Calculated properties

According to harmonic transition-state theory on rev-vdW-DF2, the reaction (Cp)* → cyclo[CCHCHCHCH]* + H* on Si-terminated NiSi2(111) precovered with 5.2 CH3 per nm² (surface cell area 1.15 nm²) (remark: this method missed its lab check on clean surfaces' barriers) has a log10 k_fwd (s⁻¹) at 200 °C of 0.6, a log10 k_fwd (s⁻¹) at 300 °C of 2.6, a log10 k_fwd (s⁻¹) at 400 °C of 4.0 and a log10 of the site-normalized backward rate constant in s⁻¹ at unit coverages, 300 °C of 2.6.

At the B3LYP-D4/C-PCM level, the aqueous cleavage of the Ge-Ge bond of Ge(OGeH3)(GeH3)2-GeH3 (a cluster model of germanium under its native oxide) by OH⁻ (3 further explicit waters, etchant at 1 mol/L, direct path with no adduct) (remark: this method missed its lab check; ωB97M-V's barriers for Ge and SiGe are far above those from measured etch rates) shows a free energy rise between the two structures that determine the ωB97M-V barrier (25 °C) of 91.2 kJ mol⁻¹.

At the PBE0-D3(BJ)/SMD//B3LYP-D4 level, the aqueous MoO2(OH)-OMoO2OH + HCl reaction (Mo–O cleavage, MoO3 cluster model) (3 more waters included explicitly, 1 mol dm⁻³ etchant with its components already associated, metal first takes up the new ligand) (remark: this method missed its lab check; the change with temperature is unreliable; the metal has fewer neighbors than in many solids, so may react far more easily than its film; the metal may hold too few waters; ωB97M-V's barriers on metals are below measured ones; forms with a further bridge, which can be much lower, were left out) shows a log10 of the Eyring rate constant per bond (s⁻¹) at 80 °C and 1 M preassociated etchant of 6.2.

At the HSE06 level, the (Hf_In + Zn_Ga) complex in InGaZnO4 (indium gallium zinc oxide) (space group #10) (Ga and Zn ordered in rows, charge +1, spin 1/2, on the In site with 6 O at a mean 2.19 Å, about Cs symmetry, nucleus: O with 3 Zn at 1.97 to 1.98 Å and 1 Ga at 1.99 Å, 2.65 Å from the atom with the most spin) shows an a_iso(¹⁷O) of -8.16 MHz, an A_dip(¹⁷O) (A∥ = A_iso + 2A_dip) of -10.7 MHz, a nuclear quadrupole coupling constant of ¹⁷O of -1.46 MHz, a nuclear quadrupole coupling asymmetry η of 0.71, a local spin population from Voronoi analysis of 0.059 electrons and a s-orbital spin population in the atom's PAW sphere of 0.002 electrons.

According to r²SCAN+rVV10, 4H-SiC(0001) with one H on each top Si atom, after adsorbing 4.1 HCl per nm² (0.98 nm² surface cell) (remark: a rebuilt layer, which a real surface needn't reach; from a provisional projection; on the hexagonally stacked one of this polytype's two terraces) has an average ICOHP of the intact C–Si back bonds before surface modification (lifted surface C bonded to 1 added H) of -7.02 eV and an average ICOHP of the intact C–Si back bonds after modification for a lifted surface C atom bonded to 1 added H of -7.03 eV.

According to r²SCAN molecular dynamics, one impact of a neutral 50 eV Ar atom on adsorbate-free monoclinic HfO2(-111) (polar angle 30° from the surface normal, flight line 1.97 Å from O 1.0 Å down from the top and 0.48 Å from Hf 1.5 Å down from the top, slab temperature 0 K, depth = distance below the highest host atom, negative if above) (remark: one trajectory, not a mean) has a lattice kinetic energy of the slab at time 27.9 fs of 5.78 eV, a lattice kinetic energy of the slab at time 40.9 fs of 18.80 eV, a lattice kinetic energy of the slab at time 52.3 fs of 13.62 eV, a lattice kinetic energy of the slab at time 58 fs of 11.79 eV, a lattice kinetic energy of the slab at time 69.4 fs of 9.33 eV and a lattice kinetic energy of the slab at time 110.6 fs of 8.36 eV.

At the r2SCAN level, the (Au_Si + Li_i) complex in Si (elemental silicon) (M_tot = 2 μ_B at q = 0, M_tot = 1 μ_B at q = -1) (remark: the spin is unsure; such barriers missed their lab check, and real ones can be far lower) shows a Marcus barrier for valence-band hole capture by the -1 charge state of 0.83 eV.

According to PBEsol at r²SCAN's lattice, Si on In's site next to a vacancy of In in CuAu-I ordered InGaAs2 (space group P-4m2) (In and Ga in alternate (001) planes (the real alloy is mostly random), charge -1, Cs symmetry, local vibrational mode: the 3rd highest of 3) has a harmonic vibrational frequency (64-site supercell, single k-point) of 339 cm-1.

According to r2SCAN, the Pt-O pair (Pt on Ni's site and O off-centre on a vacant Ni site) in NiSi (space group Pnma) (MnP type structure, 96-site supercell, 3.63 Å apart, on lattice sites 2.69 Å apart, sharing no host neighbours, O beside 3 Si) has a closest O-Si contact of 1.74 Å and a distance of the oxygen atom from its nominal lattice position of 1.14 Å.

At the RPBE on rescaled r²SCAN geometries level, a free-standing 4.94 nm thick (110) film of W (space group Im-3m) (22 atomic layers) shows a density of states at the Fermi level of 0.494 states/(eV atom).

At the PW6B95-D3(BJ)//ωB97X-D3(BJ) level, ReCl5 + SiH3N(CH3)2 → Re(N(CH3)2)Cl4 + SiH3Cl (ligand exchange, gas phase) (remark: not checked against measurements; strong spin-orbit coupling is left out) shows a ΔrH(298 K) of -98.8 kJ mol⁻¹.

According to r²SCAN-D4/SMD//B3LYP-D4, the aqueous cleavage of the Zr-N bond of ZrF3-NHZr(OH)3 (a cluster model of the oxidised surface of a nitride of Zr) by H2O2 (keeping its O-O bond) (3 further explicit waters, etchant at 1 mol/L, a path on which the metal first binds the new group) (remark: this method missed its lab check; includes the metal's uptake of water; the metal may hold too few waters; forms with a further bridge, which can be much lower, were left out) has a G(INT2) − G(separated reactants) at 25 °C (bond intact, new non-aqua ligand on the metal) of -193.3 kJ mol⁻¹ and a Gibbs free energy of TS3 (Zr-N bond cleavage and H transfer) relative to the separated reactants at 25 °C of -135.4 kJ mol⁻¹.

According to HSE06, the (F_O + Li_Ga) complex in monoclinic gallium sesquioxide (charge 0, spin 1/2, on the Ga site with 4 O at a mean 1.84 Å and the O site with 3 Ga at a mean 1.91 Å, about C1 symmetry, nucleus: Li with 3 O at 1.82 to 1.95 Å and 1 F at 1.93 Å, part of the defect, 1.95 Å from the atom with the most spin) has a ⁷Li principal hyperfine coupling constant of smallest magnitude of 2.84 MHz, a ⁷Li principal hyperfine coupling constant of intermediate magnitude of -5.41 MHz and a ⁷Li A-tensor eigenvalue with the largest absolute value of -6.18 MHz.

According to HSE06 on r²SCAN geometries, an In atom (bonded to 6 O; 3.92 Å from the defect) at interstitial H (charge +1; as a hydroxyl; nearest metals In at 2.5 Å, In at 2.5 Å, In at 2.7 Å, Ga at 2.7 Å and Ga at 2.7 Å) in amorphous In-Ga oxide (In:Ga = 1:2) (remark: such values missed their lab check, which had only other elements; a learned potential made the glass) has a QCC C_Q for In-115 of 338 MHz.

According to rev-vdW-DF2, SiH3/C6H6-covered tetragonal MoSi2(112) (Si-terminated, 1.8 C6H6/nm²) (surface cell area 1.65 nm²) (remark: an adsorbed state may be short-lived) has a total net Bader charge summed over the adsorbate atoms of -0.06 e, a Δφ on adsorption of 0.12 eV and a highest-frequency harmonic mode of the adsorbate of 2117 cm-1.

According to ωB97M-V/SMD//B3LYP-D4, the first intermediate in the aqueous cleavage of the Si-N bond of SiF3-N(SiH3)2 (a cluster model of silicon nitride) by water (4 further explicit waters, in pure water, associative path; at this point: adduct) has a Si-N Wiberg bond order (bond to the leaving group) of 0.74, an IAO charge on the central Si atom of 1.97 e, a net atomic charge of the leaving N from IAO population analysis of -1.33 e and a Wiberg bond index (WBI) for the new Si-O bond of 0.56.

According to rev-vdW-DF2, HF on Si-terminated tetragonal WSi2(112) with 12.1 preadsorbed F atoms per nm² (surface cell area 1.24 nm²) (remark: the surface itself rearranges; an adsorbed state may be short-lived; the layer has a lower arrangement that the search missed; the search may have missed a lower arrangement of the layer; may include a further rebuilding of the surface) has a length of the F–H bond in the adsorbed state of 0.94 Å.

At the HSE06 on r²SCAN geometries level, an O atom (bonded to 1 In, 2 Ga and 1 Zn; 2.70 Å from the defect) at interstitial H (charge -1; as a hydroxyl; nearest metals Zn at 2.4 Å, Ga at 2.4 Å, In at 2.7 Å, Zn at 2.8 Å and Zn at 2.8 Å) in non-crystalline In–Ga–Zn oxide with [In]:[Ga]:[Zn] = 1:3:2 (remark: such values missed their lab check; a learned potential made the glass; metals trap two of the electrons, and in HSE06 such forms are almost never as stable as charge +1; the sign means little, as η is near 1) shows a ¹⁷O quadrupole coupling constant (C_Q) of 2.67 MHz.

According to RPBE//rev-vdW-DF2, SiH2Cl2 adsorbed on a silicon-terminated C54 TiSi2(111) surface already carrying 4.4 CH3CH(CH3)O per square nanometer (surface cell area 1.36 nm²) (remark: the same calculation in rev-vdW-DF2 missed its lab check on clean surfaces; the surface itself rearranges; the layer rearranges into a lower form than its reference; an adsorbed state may be short-lived; the search may have missed a lower arrangement of the layer) has a surface binding energy of the adsorbate, Eb (negative if bound) of 0.15 eV.

At the (RPA+rSE)@PBEsol//r²SCAN+rVV10 level, the reaction O(surface) + 2 HBr(g) → 2 Br(surface) + H2O(g) on Br-substituted bixbyite Y2O3(111) (initially bare, 0.5 O nm⁻² replaced, 2 Br for each) (1.94 nm² surface cell) (remark: not checked against measurements; rSE may overbind here) shows an average reaction energy from zero to this coverage of -3.78 eV.

At the LAK on r²SCAN geometries level, an O atom (bonded to 1 Ga and 3 Zn; 3.35 Å from the defect) at an O vacancy (charge +2; the missing O was bonded to 1 In and 3 Zn; nearest metals Zn at 2.0 Å, Zn at 2.0 Å, In at 2.4 Å, Zn at 2.5 Å and Zn at 2.9 Å) in non-crystalline In–Ga–Zn oxide with [In]:[Ga]:[Zn] = 1:3:6 (remark: such values missed their lab check; a learned potential made the glass) shows a ¹⁷O quadrupole coupling constant (C_Q) of 1.06 MHz.

At the r2SCAN level, B_Se in ordered Mg0.125Zn0.875Se (space group #216) (ordered alloy, 16e site, 4 Zn neighbours at a mean 2.47 Å) (remark: this charge state isn't settled) shows a Bader charge of the B atom in charge state -1 of -0.64 e.

According to ωB97M-V/SMD//B3LYP-D4 with 12 explicit outer waters, [Pt(CH2N5)2(H2O)2](aq) (square planar, singlet, ligand bound by 2 ring N; ligand, in any protonation state: 5-aminotetrazolate) has a net IAO charge on the outer-sphere waters of -0.01 e.

At the r2SCAN level, F migration by the interstitial mechanism in rhombohedral LaAlO3 (space group R-3c) (path: the lowest for long-range travel within one plane, charge +1) (remark: rough, as the host's stress is far from linear; depends on the cell's size; a rival form or path lies close; not checked against measurements) shows a lowest eigenvalue of the saddle-point elastic dipole tensor relative to the orientation-averaged ground state (positive for lattice expansion) of -4.6 eV, a middle eigenvalue of ΔP = P_saddle − ⟨P_ground state⟩, with ⟨ ⟩ the average over orientations (positive for lattice expansion) of 5.3 eV and a max. principal value of the migration dipole tensor, transition state minus orientational average of the ground state (> 0 for expansion) of 6.7 eV.